DFT results

Crystal & Space group & Functional & Result \\
\hline
NbMnBC & Pnma & DFT (PBE) & net magnetic moment 0.00 μB per atom \\
hexagonal diamond Si & P63/mmc & PET-OMat-S (machine-learned potential) & lowest optical phonon at the zone centre (negative if imaginary) 118.5 cm⁻¹ \\
CsBiF4 & R-3m, No. 166 & DFT (LDA) & volume 18.9 Å³ per atom \\
Ge3Hf3N8 & P-6, No. 174 & DFT (r2SCAN) & calculated band gap 2.04 eV \\